a Si vacancy near the interface of nitrided SiO2 on the polar faces of 4H-SiC, 6.4 Å into the 4H-SiC from interface 2, the C face, (000-1), of 4H-SiC against nitrided SiO2, at a site bonded to 4 C | TASK (remark: one site in one model; the same calculation in HSE06 missed its lab check) | ε(-1/-2) − E_VBM, 4H-SiC 1.92 eV | ε(-2/-3) − E_VBM, 4H-SiC 2.35 eV | ε(-3/-4) − E_VBM, 4H-SiC 2.84 eV